ωB97M-V//ωB97X-D3(BJ) predicts that the reactant complex of the gas-phase oxidative addition RhCp(CO) + HCl → RhHCpCl(CO) (singlet) (remark: not checked against measurements) has an enthalpy relative to the separated reactants at 298 K of -64.1 kJ mol⁻¹. PW6B95-D3(BJ)//ωB97X-D3(BJ) (ωB97X-V for some structures) predicts that the pre-reactive complex for the oxidative addition reaction Ru(C₆H₆) + HI → RuH(C₆H₆)I in the gas phase (triplet spin state) (remark: not checked against measurements) has an enthalpy relative to the separated reactants at 298 K of -73.0 kJ mol⁻¹. PBE0-D3(BJ)//ωB97X-D3(BJ) predicts that the product complex for the gas-phase ligand-exchange reaction GeH₄ + AlCl₃ → GeH₃Cl + AlHCl₂ (singlet state) (remark: not checked against measurements) has an enthalpy relative to the separated reactants at 298 K of 22.6 kJ mol⁻¹. r2SCAN-D4//ωB97X-D3(BJ) predicts that the reactant complex of the gas-phase oxidative addition RhCp(CO) + H2O → RhHCp(OH)(CO) (singlet state) (remark: not checked against measurements) has an enthalpy relative to the separated reactants at 298 K of -79.1 kJ mol⁻¹. ωB97M-V//ωB97X-D3(BJ) gives the MoO₂Br₂···SiF(OH)(OSiH₃)₂ precursor complex en route to MoO(OSiF(OSiH₃)₂)(OH)Br₂ in the gas phase (singlet; second reactant: a molecular model of a silanol beside a fluoride; surface modeled: silica) (remark: not checked against measurements) an enthalpy relative to the separated reactants at 298 K of -37.9 kJ mol⁻¹. PW6B95-D3(BJ)//ωB97X-D3(BJ) gives the precursor complex for the gas-phase WOF₄ + SiCl₂ → WO(SiCl₂F)F₃ insertion (singlet state) (remark: not checked against measurements) an enthalpy relative to the separated reactants at 298 K of -40.1 kJ mol⁻¹. PBE0-D3(BJ)//ωB97X-D3(BJ) gives the gas-phase adduct of WOCl₄ with CH₃OH preceding protonolysis to WO(CH₃O)Cl₃ and HCl (singlet state) (remark: not checked against measurements) an enthalpy relative to the separated reactants at 298 K of -67.2 kJ mol⁻¹. PW6B95-D3(BJ)//ωB97X-D3(BJ) gives the pre-reactive complex for the oxidative addition reaction RhCl(CO) + SiH₂Cl₂ → Rh(SiH₂Cl)Cl₂(CO) in the gas phase (triplet spin state) (remark: not checked against measurements) an enthalpy relative to the separated reactants at 298 K of -42.8 kJ mol⁻¹. ωB97M-V//ωB97X-D3(BJ) predicts that the pre-reactive complex for the oxidative addition reaction IrH(CO)₃ + NH₃ → IrH₂(NH₂)(CO)₃ in the gas phase (singlet state) (remark: not checked against measurements) has an enthalpy relative to the separated reactants at 298 K of -36.8 kJ mol⁻¹. PW6B95-D3(BJ)//ωB97X-D3(BJ) gives the reactant complex of the gas-phase oxidative addition CuCl + CH3OH → CuH(CH3O)Cl (singlet) (remark: not checked against measurements) an enthalpy relative to the separated reactants at 298 K of -111.1 kJ mol⁻¹. PBE0-D3(BJ)//ωB97X-D3(BJ) (ωB97X-V for some structures) predicts that the product complex of the gas-phase ligand exchange WCl5 + Zn(C2H5)2 → W(C2H5)Cl4 + Zn(C2H5)Cl (doublet) (remark: not checked against measurements; strong spin-orbit coupling is left out) has an enthalpy relative to the separated reactants at 298 K of -148.9 kJ mol⁻¹. PBE0-D3(BJ)//ωB97X-D3(BJ) predicts that the reactant complex of the gas-phase reaction Si(CH3)3(N(CH3)2) + cyclo[OSiH2OSiH2] → Si(CH3)3(OSiH2OSiH2N(CH3)2) (singlet; second reactant: a molecular model of a siloxane ring of two Si; surface modeled: silica) (remark: not checked against measurements) has an enthalpy relative to the separated reactants at 298 K of -54.3 kJ mol⁻¹.